First-principles data

Cs3Rb2CuBi2 in R-3m / DFT-PBEsol / electron effective mass: 0.14 m_e
Sc4CS3 in I4/mmm, (100) surface, 7.6 Å film / r²SCAN+D3(BJ) / density of states within about 0.2 eV of the Fermi level: 0.371 states/eV per atom